First-principles data

compound	case	method	C_Q(⁶⁹Ga) [MHz]	∫(ρ↑ − ρ↓) dV over the atom's Voronoi cell [electrons]
α-gallium nitride	Al(Ga)-Mn(Ga) complex, charge -1, spin 5/2, about C1 symmetry, nucleus: Ga with 4 N at 1.90 to 1.96 Å, 3.2 Å from the atom with the most spin, mean of 2 alike	r²SCAN on HSE06 geometries	-12.3	0.011
β-gallium oxide	Pd(Ga) center, charge -1, spin 1, on the Ga site with 6 O at a mean 2.00 Å, about Cs symmetry, nucleus: Ga with 6 O at 1.95 to 2.10 Å, 3.1 Å from the atom with the most spin, mean of 2 alike	DD-PBE0 on HSE06 geometries	13.8	-0.002